First-principles data

LDA run on hexagonal ZrPdGe (P63mc) (remark: doubtful: it includes the strain energy of another functional's geometry) finished: E_f = -0.89 eV/atom